W₂VSnS₈ (space group Imm2, no. 44), neutral vanadium-on-tungsten antisite, 24-atom cell by rVV10 => N(E) within ~0.4 eV of E_F 0.394 states/eV per atom, spin polarization near E_F 17.51 %, total magnetic moment per cell 2.091 μ_B, maximum site-projected spin moment 0.971 μ_B
Zr₂Br₃Cl₃ (space group P6̄2m, no. 189), fluorine substituting for chlorine, 1 in 9 by rVV10 => N(E) within ~0.4 eV of E_F 0.627 states/eV per atom